| crystal | symmetry | method | remark | result |
|---|---|---|---|---|
| Gd2Pd3Pt3 | Im-3m, no. 229 | DFT-r2SCAN | the crystal is unstable | ΔE for Gd(s) release 2.98 eV per atom |
| Ac2MgS4 | Pnma, no. 62 | DFT-HSE06 | - | formation energy from the elements -2.14 eV per atom |